First-principles data

[DD-PBE0 on HSE06 geometries] 3C-silicon carbide, vanadium atom occupying a Si lattice site, 3C polytype, charge -1, spin 1, about Td symmetry, nucleus: Si with 4 C at 1.85 to 1.90 Å, 3.09 Å from the atom with the most spin, mean of 12 alike (remark: the isotropic part lacks core polarization): isotropic ²⁹Si hyperfine coupling a = -16.3 MHz, axial ²⁹Si hyperfine coupling b (A∥ = a + 2b) = -0.82 MHz